Computed values

crystal & space group & method & volume per atom [Å³/atom] \\
\hline
SrSnTe2 & Cm, No. 8 & LDA & 33.2 \\